crystal, space group, theory, density of states within about 0.2 eV of the Fermi level [states/eV per atom], mean Fermi velocity [10⁵ m/s]
VHfCN, #160, r2SCAN, 0.425, 4.177